formula & space group & theory & minimum first-shell coordination distance d$_{min}$ of C [Å] & largest C–ligand distance in the first coordination shell [Å] \\
\hline
C$_{6}$Si$_{5}$Sn & Cm & GGA-PBE & 1.837 & 2.150 \\
C$_{4}$MoTi$_{2}$Zr & C2/m & r²SCAN & 2.148 & 2.272 \\
CO$_{4}$Si & P2 & GGA-PBEsol & 1.357 & 1.428 \\
C$_{3}$Si$_{3}$Sn$_{2}$ & Cm & r²SCAN & 1.541 & 2.246 \\
C$_{4}$MoTa$_{2}$V & C2/m & r²SCAN & 2.148 & 2.226 \\
C$_{4}$MoZr$_{3}$ & C2/m & GGA-PBEsol & 2.223 & 2.341 \\
CGeSi$_{6}$ & Pm & GGA-PBEsol & 1.933 & 2.071 \\
CN$_{3}$Nb$_{4}$ & Pm & GGA-PBE & 2.178 & 2.549 \\
C$_{6}$Mo$_{2}$Ta$_{3}$V & Pm & GGA-PBE & 2.054 & 2.300 \\
C$_{2}$Nb$_{2}$Sr & P2/m & r²SCAN & 2.004 & 2.173 \\
C$_{5}$Hf$_{3}$Zr$_{2}$ & C2/m & GGA-PBE & 2.325 & 2.350 \\
SnSi9C2 & Cm & GGA-PBEsol & 1.911 & 2.182 \\
CHf$_{3}$N$_{3}$Zr & Pm & GGA-PBEsol & 2.250 & 2.271 \\
C$_{5}$Ge$_{3}$ & Cm & rev-vdW-DF2 & 1.354 & 1.773 \\